CAM-B3LYP predicts that monoclinic PdSnSe4 (space group C2/m) has a calculated largest eigenvalue gap in the neighborhood of the Fermi level of 2.427 eV and a calculated E_gap (HOMO-LUMO) of 2.427 eV.

hybrid DFT (HSE06) predicts that orthorhombic CaMg2Ti2O7 (space group Imm2) has a calculated largest eigenvalue gap in the neighborhood of the Fermi level of 3.967 eV and a calculated E_gap (HOMO-LUMO) of 3.967 eV.